Cl3 Mn2 N3 Y2 in P-6m2, No. 187 / PBE+U (remark: doubtful) / spin polarization near E_F 39.11 %